Calculated properties

| formula | symmetry | case | experiment | method | remark | result |
|---|---|---|---|---|---|---|
| HfMnIr<sub>2</sub> | Fm-3m | - | - | PBEsol | - | elastic modulus C<sub>12</sub> 202.2 GPa; elastic modulus C<sub>44</sub> 125.8 GPa; largest local magnetic moment (spin contribution) 3.872 Bohr magnetons; isotropic Poisson ratio (VRH) 0.350; polycrystalline longitudinal sound velocity 4.427 km/s; polycrystalline transverse sound velocity 2.127 km/s |
| CdZnTe<sub>2</sub> | P-4m2 | - | - | PBEsol | - | m<sub>h</sub>* (harmonic average over directions) 0.158 m₀; median energy of optical transitions 4.109 eV |
| NbAl3 | Pmm2 | - | - | PBEsol | - | DOS near E<sub>F</sub> (about ±0.2 eV) 0.375 states/eV per atom; mean Fermi speed 3.885 10⁵ m/s; total energy with respect to the Pm-3m structure 24.69 meV atom⁻¹ |
| VNiSb | P6<sub>3</sub>/mmc | - | - | r2SCAN | doubtful | K<sub>0</sub> 126 GPa |
| La<sub>2</sub>CdZnAs<sub>2</sub>O<sub>2</sub> | P-4m2 | - | - | BEEF-vdW | - | K<sub>0</sub> 63 GPa |
| Ba<sub>4</sub>Al<sub>6</sub>O<sub>12</sub>S | I-43m | - | - | r2SCAN | - | electron effective mass 0.43 m₀ |
| SiS<sub>2</sub> | C2/m | - | SiS2 (Ibam): density = 2020 kg/m³ (298 K) | r²SCAN+D3(BJ) | - | cell parameter a 16.03 Å; unit cell dimension b 3.285 Å; c-axis lattice parameter 5.839 Å; ρ<sub>calc</sub> 3.001 g cm⁻³; mean NN distance 2.242 Å; conventional-cell β 95.44 degrees |
| K<sub>3</sub>MnCl<sub>5</sub> | I4/mcm | - | - | r2SCAN | - | mean atomic volume 28.2 Å³ per atom |
| Ti<sub>2</sub>PtSe<sub>6</sub> | C2/m | at 4.5 gigapascals | - | r2SCAN | - | calculated energy gap 0.00 eV |
| Sn<sub>2</sub>BiScSe<sub>2</sub>S<sub>3</sub> | Cm | +1.2% equibiaxial strain in (001) | - | OFR2 | - | m<sub>h</sub>* (harmonic average over directions) 0.387 m₀ |
| Pb<sub>2</sub>IrO<sub>4</sub> | I4/mmm | - | - | RPA@r²SCAN | - | E<sub>f</sub> -0.88 eV per atom |
| Au<sub>5</sub>Ge | R32 | - | - | MACE-MPA-0 (machine-learned potential) | - | mean atomic volume 18.2 Å³ per atom |